the gas-phase abstraction Ru(cymene)(tmm) + CH3 → Ru(cyclo[C(C(CH3)2)CHCHC(CH3)CHCH])(tmm) + CH4, cymene: p-cymene, tmm: trimethylenemethane by ωB97X-D3(BJ) → 298 K reaction entropy at 1 bar -3.6 J/(mol K), vibrational zero-point term in Δ$_{r}$H 2.8 kJ/mol
gas-phase silylation Co(tmeda)Cl2 + SiH4 → Co(tmeda)(SiH3)Cl + HCl, tmeda: tetramethylethylenediamine by ωB97X-D3(BJ) → 298 K reaction entropy at 1 bar 13.8 J/(mol K), vibrational zero-point term in Δ$_{r}$H -5.0 kJ/mol
gas-phase reaction CH3CH2SH + cyclo[NHSiH2NHSiH2] → CH3CH2SSiH2NHSiH2NH2, second reactant: a molecular model of a silazane ring of two Si; surface modeled: silicon nitride by ωB97X-D3(BJ) (remark: a structure keeps a stray imaginary mode) → 298 K reaction entropy at 1 bar -145.9 J/(mol K), vibrational zero-point term in Δ$_{r}$H 10.7 kJ/mol
the gas-phase protolysis WH2Cp2 + HI → WH2CpI + CpH by ωB97X-D3(BJ) → 298 K reaction entropy at 1 bar 54.8 J/(mol K), vibrational zero-point term in Δ$_{r}$H 5.5 kJ/mol